crystal & case & theory & remark & reaction energy for dissociation into adsorbed fragments of 3 and 2 atoms [eV] \\
\hline
Ni_5 on O-terminated TiN(111), O filling every site of the next N layer & lowest-lying isomer found, unreacted with the support & r2SCAN+rVV10 & this method missed its lab check; rests on an intact structure that is metastable against reacting with the surface; an idealized termination & 1.70 \\
Ru_5 cluster on monolayer MoS$_2$ & lowest-lying isomer found, unreacted with the support & rev-vdW-DF2 & the same calculation in r2SCAN+rVV10 missed its lab check; rests on an intact structure that is metastable against reacting with the surface & 2.46 \\
Au_5 on unpassivated Si(100) p(2×2) (buckled-dimer reconstruction) & lowest-lying isomer found, unreacted with the support & r2SCAN+rVV10 & this method missed its lab check; rests on an intact structure that is metastable against reacting with the surface & 0.23 \\
5-atom platinum cluster supported on bare β-Mo$_2$N(001) & lowest-lying isomer found, unreacted with the support & r2SCAN+rVV10 & this method missed its lab check; rests on an intact structure that is metastable against reacting with the surface; the slab's magnetism may be an artefact; a cluster changed between flat and heaped in this method & 2.29 \\
5-atom In cluster on α-cristobalite SiO$_2$(101) at 4.9 F nm⁻² & lowest-lying isomer found, unreacted with the support & DFT-PBEsol & the same calculation in r2SCAN+rVV10 missed its lab check; rests on an intact structure that is metastable against reacting with the surface & 2.65 \\
5-atom ruthenium nucleus on the clean TiC(100) surface & lowest-lying isomer found, unreacted with the support & DFT-PBEsol & the same calculation in r2SCAN+rVV10 missed its lab check; rests on an intact structure that is metastable against reacting with the surface & 2.39 \\
Mo_5 cluster on the bare CoSi$_2$(111) surface, Si-Co-Si trilayer termination & lowest-lying isomer found, unreacted with the support & r2SCAN+rVV10 & this method missed its lab check; a much lower form may have been missed; a larger cell may hold a lower, longer shape; rests on an intact structure that is metastable against reacting with the surface & 1.42 \\
5-atom ruthenium nucleus on the clean RuO$_2$(110) surface & lowest-lying isomer found, unreacted with the support & RPBE & the same calculation in r2SCAN+rVV10 missed its lab check; rests on an intact structure that is metastable against reacting with the surface; the slab's magnetism may be an artefact & 2.66 \\
Rh_5 cluster on monolayer MoTe$_2$ & lowest-lying isomer found, unreacted with the support & r2SCAN+rVV10 & this method missed its lab check; rests on an intact structure that is metastable against reacting with the surface & 0.82 \\
Mn_5 cluster on monolayer WS$_2$ & lowest-lying isomer found, unreacted with the support & rev-vdW-DF2 & the same calculation in r2SCAN+rVV10 missed its lab check; rests on an intact structure that is metastable against reacting with the surface & 2.34 \\